Computed values

We ran r2SCAN on NiCd₂Zn₃O₆ (R3, rhombohedral) and found that its density is 6.102 g cm⁻³, its average nearest-neighbor distance ⟨d_NN⟩ is 1.996 Å, its cell length a is 5.738 Å, its unit-cell edge length c is 16.48 Å and its average nearest-neighbor distance at the 4-coordinate Ni site is 1.952 Å.
When La₂Ru₃Co (R3̄m, rhombohedral) is calculated with PBEsol, the polycrystalline shear wave velocity is 1.256 km s⁻¹ and the elastic Debye temperature θ_D is 163.7 K.